PBEsol (partly with r2SCAN force constants) + T-matrix and Boltzmann transport predicts that niobium incorporated on the carbon sublattice in 4H-SiC [P63mc, No. 186] (polytype 4H, site C(k), defect charge +2, unpaired electrons: 1, Nb off-site after relaxation, defect density 1e20 cm^-3, scattering by free carriers excluded) (remark: the same calculation in r2SCAN missed its lab check on dopants that give free carriers; the defect's scattering is probably a little low; leaves out scattering by the defect's spin or reorientation; from a small supercell, whose images affect the defect strongly) has a defect contribution to the mean phonon scattering rate at 2 THz of 1.4 ns⁻¹, a defect contribution to the mean phonon scattering rate at 3 THz of 13 ns⁻¹, a defect contribution to the mean phonon scattering rate at 4 THz of 270 ns⁻¹, a defect contribution to the mean phonon scattering rate at 6 THz of 180 ns⁻¹, a defect contribution to the mean phonon scattering rate at 8 THz of 210 ns⁻¹ and a defect contribution to the mean phonon scattering rate at 12 THz of 230 ns⁻¹.

HSE06 (partly with r2SCAN force constants) + T-matrix and Boltzmann transport predicts that nitrogen incorporated on the phosphorus sublattice in zinc blende InP (1 × 10²⁰ neutral defects per cubic centimeter) (remark: the same calculation in r2SCAN missed its lab check) has a defect contribution to the mean phonon scattering rate at 0.5 THz of 0.0060 ns⁻¹, a defect contribution to the mean phonon scattering rate at 1 THz of 0.19 ns⁻¹, a defect contribution to the mean phonon scattering rate at 1.5 THz of 2.7 ns⁻¹, a defect contribution to the mean phonon scattering rate at 2 THz of 21 ns⁻¹ and a defect contribution to the mean phonon scattering rate at 3 THz of 81 ns⁻¹.

r2SCAN + T-matrix and Boltzmann transport gives substitutional gold in diamond cubic Si [Fd-3m, No. 227] (1×10²⁰ cm⁻³ of defects in the +1 charge state, neglecting phonon-carrier scattering) (remark: this method missed its lab check on dopants that give free carriers; rough, as its electronic state depends on the k-points; rough, as an atom is too loosely held to be harmonic; sensitive to a small gap between the defect's levels) a defect contribution to the mean phonon scattering rate at 1 THz of 2400 ns⁻¹, a defect contribution to the mean phonon scattering rate at 1.5 THz of 100 ns⁻¹, a defect contribution to the mean phonon scattering rate at 2 THz of 330 ns⁻¹, a defect contribution to the mean phonon scattering rate at 3 THz of 190 ns⁻¹, a defect contribution to the mean phonon scattering rate at 4 THz of 140 ns⁻¹ and a defect contribution to the mean phonon scattering rate at 6 THz of 150 ns⁻¹.

HSE06 (partly with r2SCAN force constants) + T-matrix and Boltzmann transport gives titanium incorporated on the aluminum sublattice in cubic AlP (1×10²⁰ cm⁻³ of defects in the +1 charge state, neglecting phonon-carrier scattering) (remark: the same calculation in r2SCAN missed its lab check on dopants that give free carriers; the defect's scattering is probably a little low) a defect contribution to the mean phonon scattering rate at 1 THz of 0.17 ns⁻¹, a defect contribution to the mean phonon scattering rate at 1.5 THz of 0.99 ns⁻¹, a defect contribution to the mean phonon scattering rate at 2 THz of 3.7 ns⁻¹, a defect contribution to the mean phonon scattering rate at 3 THz of 51 ns⁻¹, a defect contribution to the mean phonon scattering rate at 4 THz of 93 ns⁻¹ and a defect contribution to the mean phonon scattering rate at 6 THz of 63 ns⁻¹.